When the reaction N-H* + hexyne → N-(hexyne·H)* (hexyne = 3-hexyne) on amorphous Si3N4 with 4.3 NH2 and 4.3 NH per nm² (1.16 nm² cell) is calculated with r2SCAN+rVV10 (remark: one patch of a glass that a learned potential made; the slab has a lower form), the dTS(H–C) of the bond formed in the reaction is 1.93 Å, the dTS(C–N) of the bond formed in the reaction is 1.87 Å, the dTS(N–H) of the bond cleaved in the reaction is 1.05 Å, the lower bound on the imaginary frequency of the transition state is 268 cm⁻¹ and the ΔZPE‡ relative to the separated reactants is 0.04 eV.

When CH₃ on a ScSi(010) surface terminated by both Sc and Si atoms (indexed with c < a < b) is calculated with rev-vdW-DF2 (remark: the program warned about an electronic state), the d(C_ads–Sc_surf), shortest is 2.44 Å and the max. C-H bond length (adsorbate) is 1.12 Å.

We ran RPBE on Ir (Fm-3m) (in shear on (111) along [-1-12], other stresses relaxed) (remark: the same calculation in r2SCAN missed its lab check; in r2SCAN an instability sets in before the peak) and found that its ideal shear strength (first maximum of the true stress) is 26.8 GPa.

When CHNH* on Al-terminated Al₃Ta(110) is calculated with rev-vdW-DF2 (remark: this method missed its lab check), the formation energy w.r.t. CH₄(g) + NH₃(g) + H₂(g) is 1.45 eV.

When the P63mc phase of ZnO incorporating 2.6×10²¹ Si atoms per cm³ in place of 6.25% of its Zn atoms (neutral dopants arranged periodically, fixed undoped r2SCAN cell, without spin-orbit interaction) is calculated with TASK on r2SCAN geometries (remark: the same calculation in HSE06 missed its lab check; the Fermi level is uncertain), the EF − EV is 3.898 eV and the blue shift of the absorption edge is 2.189 eV.

When gaseous Pt(CH3)2CpCl is calculated with ωB97X-D3(BJ), the dipole moment μ is 5.12 D.

When initially bare Pd(111), after adsorbing 22.9 H per nm² (0.79 nm² cell) is calculated with RPBE//r2SCAN+rVV10 (remark: its electronic state is in doubt; r2SCAN+rVV10 missed its lab check on level shifts; r2SCAN+rVV10's magnetism here may be an artefact), the φ is 5.18 eV and the shift in work function (ΔΦ) caused by the surface modification is 0.15 eV.

We ran hybrid DFT (HSE06) on interstitially incorporated C close to where the SiO₂ film meets the 4H-SiC(112̄0) substrate (at a depth of 4.7 Å in amorphous SiO₂ from interface 1, first shell of 2 O + 1 Si for defect charge +2 and 1 O + 2 Si for -2) (remark: one site in one model; includes a wider rearrangement of the stack; not converged with the cell's size; this method missed its lab check) and found that its U_eff = E(q+1) + E(q−1) − 2E(q) at q = -1 is 1.00 eV.

We ran rev-vdW-DF2//r2SCAN+rVV10 on the reaction Si-H* + GaMe3 → Si-GaMe2* + CH4 (ligand exchange on a hydrogen-ended surface) on Si(111), with one H on each top Si atom (1.15 nm² cell) (remark: not checked against measurements) and found that its pre-reaction adsorption energy (negative = energetically favorable) is -0.41 eV, its overall reaction energy ΔE (isolated reactants → isolated products) is -0.94 eV, its energy of reaction with all products still adsorbed, relative to the isolated reactants is -1.06 eV and its ΔE_des (gaseous product) is 0.12 eV.

We ran r2SCAN+rVV10 on Ga on free-standing graphene with an O_4 divacancy (O substituting rim carbons) (remark: not checked against measurements) and found that its penetration barrier through the sheet from the landing site is 1.64 eV.

We ran r2SCAN+rVV10//rev-vdW-DF2 on the reaction cyclo[CH2CH2CH2CH2CH]* → cyclo[CH2CH2CH2CHCH]* + H* on Al/Sc-terminated Al3Sc(111) (remark: the same calculation in rev-vdW-DF2 missed its lab check) and found that its activation barrier relative to the adsorbed reactant is 0.72 eV.

We ran ωB97M(2)//PBE0-D3(BJ) on the gas-phase reaction Zr(NMe2)4 → ZrH(NMe2)3 + MeN=CH2 (remark: not checked against measurements) and found that its ΔrH(298 K) is 187.3 kJ mol⁻¹.

We ran PW6B95-D3(BJ)//ωB97X-D3(BJ) on an intermediate of the gas-phase reaction MoOF4 + HOSiH2OSiH2OH → MoO(OSiH2OSiH2OH)F3 + HF (singlet, whose only reacting bonds are the old H-O and the new H-F, off the path; path: proton relay through the neighboring OH; second reactant: a molecular model of a pair of neighbouring silanols; surface modeled: silica) (remark: not checked against measurements) and found that its relative enthalpy ΔH at 298 K (isolated reactants taken as zero) is -86.8 kJ mol⁻¹.

When the gas-phase dissociation BCl2(acac)⁻ → BCl(acac) + Cl⁻ (acac: acetylacetonato) is calculated with ωB97M-V//ωB97X-D3(BJ) (remark: not checked against measurements), the D(0 K) is 1.14 eV.

We ran HISS on O vacancy close to the GaN(0001)/Al₂O₃ interface (1.1 Å deep in a-Al₂O₃ on N-face GaN (0001̄), interface 2, 3 Al neighbours) (remark: one site in one model; one charge is only metastable; the glass itself may hold the carrier; the defect moves or rebonds away from this site; not converged with the cell's size; the same calculation in HSE06 missed its lab check) and found that its thermodynamic charge-state transition energy (-1/-2) from the valence band top of GaN is 4.61 eV.

When initially bare InP(110), after adsorbing 4.1 HCl per nm² (1.47 nm² cell) is calculated with r2SCAN+rVV10, the mean net atomic charge (Bader) of added Cl with 1 In neighbours is -0.61 e and the average Cl–In distance for added Cl with 1 bonded In neighbours is 2.368 Å.

When Mn substituting for W at the coincidence interface of tetragonal WSi₂(110) with Ti-terminated TiN(111) (areal solute density 1/0.71 nm⁻², commensurate 4:9 surface cells, θ = 0.2°, ε(TiN) = 1.2%, 0.4%) is calculated with DFT (r2SCAN) (remark: not checked against measurements; an idealized interface, with no sites tried inside the TiN; the conductor would break within itself first), the energy to move a solute from a substitutional site in bulk WSi₂ to the WSi₂ fracture surface (negative if bound) is -1.52 eV.

When the aqueous cleavage of the Si-Ge bond of SiH2(OH)-Ge(GeH3)3 (a cluster model of SiGe) by F⁻ (3 further explicit waters, etchant at 1 mol/L, associative path) is calculated with ωB97M-V/C-PCM//B3LYP-D4 (remark: this method missed its lab check), the G_rel of the reactant complex (RC) at 25 °C, with the infinitely separated reactants set to zero is 27.8 kJ mol⁻¹, the relative Gibbs energy of TS1 (Si-F formation, 25 °C, separated reactants taken as zero) is 37.7 kJ mol⁻¹, the G(first intermediate, adduct) − G(separated reactants) at 25 °C is 14.1 kJ mol⁻¹, the ΔG_TS2 relative to the free reactants (Si-Ge breaking, T = 25 °C) is 2.9 kJ mol⁻¹, the relative free energy of the bond-cleaved second intermediate bearing a new group on its center (25 °C, sum of isolated reactants set to zero) is -12.9 kJ mol⁻¹ and the ΔG(TS3, H transfer) vs. separated reactants at 25 °C is 11.9 kJ mol⁻¹.

We ran rev-vdW-DF2 on MoOCl₂(ads) on the mixed Mo–Si termination of tetragonal MoSi₂(110) and found that its Mo-O bond length of the adsorbed species is 2.05 Å.

When a C atom (bonded to H and 2 C; one of 3 alike) of intact adsorbed pyridine on Ru(0001) with a quarter monolayer of atomic oxygen adsorbed at hcp hollows in a (2×2) arrangement (adsorbate coverage of 0.99 per nm²) is calculated with RPBE ΔSCF on r2SCAN+rVV10 geometries (remark: its lab check passed, but had no case like this), the binding energy of the C 1s photoemission line (zero at the Fermi level, calibrated using one measured line) is 284.68 eV.

We ran DFT (r2SCAN) on an oxygen monovacancy in monoclinic Ga₂O₃ (oxygen site having 4 gallium neighbours, mean distance 2.01 Å, excess of spin-up over spin-down worth 0 μB at charge +2 and 1 μB at charge +1, charge +1 relaxed to a metastable form) (remark: one charge is never the lowest (negative U); the host also self-traps holes; from an extrapolated curve; such barriers missed their lab check, and real ones can be far lower) and found that its Marcus-theory energy barrier to hole capture, initial charge +1 is 1.48 eV.

When magnesium- and zirconium-codoped wurtzite Al₀.₇₅Sc₀.₂₅N, with 8.33% and 8.33% of cation sites occupied, respectively (zero stress, one Al₂₈Sc₁₂Zr₄Mg₄N₄₈ special quasirandom structure (SQS)) is calculated with DFT (r2SCAN), the piezoelectrically stiffened longitudinal sound velocity along the c axis is 8.38 km/s.

When the aqueous cleavage of the Si-N bond of Si(SiH3)(NH2)2-NHSiH3 (a cluster model of silicon-rich nitride) by F⁻ (1 M etchant, 3 more waters treated explicitly, associative channel) is calculated with ωB97M-V/SMD//B3LYP-D4 (remark: this method missed its lab check; the vibrations don't confirm a saddle), the relative Gibbs energy of TS3 (Si-N scission, 25 °C, separated reactants = 0) is 76.7 kJ mol⁻¹.

We ran HISS on the hafnium self-interstitial in baddeleyite-type HfO₂ (N↑ − N↓ equivalent to 0 μB at q = 0 and 1 μB at q = -1) and found that its ΔQ (0/-1) is 5.68 amu^½ Å and its maximum atomic displacement between charge states 0 and -1 is 0.35 Å.